First-principles data

formula  case  theory  quadrupole coupling constant C_Q(²⁷Al) [MHz]  Voronoi spin population of the atom [electrons]
corundum (Al₂O₃)  As at the O position, charge 0, spin 1/2, about C2 symmetry, nucleus: Al with 5 O at 1.78 to 2.18 Å, 2.28 Å from the atom with the most spin, mean of 2 alike  r²SCAN on HSE06 geometries  -12.6  0.046